Simulation summary

O on N's site with added H near the interface of Si3N4 on the polar faces of GaN, distance from interface 2 6.0 Å, within GaN, (000-1) N-face in contact with Si3N4 by r2SCAN (remark: one site in one model; not checked against measurements) => E_bind(H) referenced to H interstitial 4.9 Å deep in GaN, EF at valence-band maximum of GaN, positive for binding -0.32 eV, H trapping energy relative to the H interstitial 4.9 Å into GaN (positive = bound), EF at the gap center of GaN -0.32 eV, H binding energy, interstitial reference 4.9 Å into the GaN (positive = bound), n-type limit with EF at the GaN CBM 0.40 eV